Computed values

crystal	case	theory	remark	deformation energy of the surface [eV]	deformation energy of the adsorbate [eV]	interaction energy of the deformed adsorbate and surface [eV]	nonlocal dispersion term of the adsorption energy [eV]	zero-point energy change on adsorption [eV]	highest harmonic wavenumber of the adsorbate [cm-1]
CO2 adsorbed on α-cristobalite SiO2(101) with 2.4 OSiMe3 and 2.4 OH per nm²	coverage 0.61 per nm², intact	r2SCAN+rVV10	one of several forms of this termination; at best metastable, as a reacted form is lower in r2SCAN+rVV10	0.04	0.00	-0.43	-0.19	0.02	2413